Simulation summary

Q: What does r2SCAN give for an O vacancy complexed with NH near the o-HfO2(100)/a-SiO2 heterointerface (0.7 Å into the orthorhombic HfO2 from interface 1) (remark: one site in one model; not checked against measurements)?
A: The binding energy of NH at the defect relative to a free NH radical (positive if bound), same charge +1 before and after is 3.98 eV, the binding energy of NH at the defect relative to a free NH radical (positive if bound), same charge 0 before and after is 6.81 eV and the binding energy (positive if bound) relative to a free NH radical (Fermi level at the CBM of orthorhombic HfO2) is 6.81 eV.